DFT results

CrB-type manganese monoboride, (010) biaxial strain, ε∥ = +1.6%, ε⊥ = 0; PET-OMat-S (machine-learned potential); E(ε) − E(0) 7.835 meV/atom; average in-plane normal stress (+ tensile, − compressive) 8.724 GPa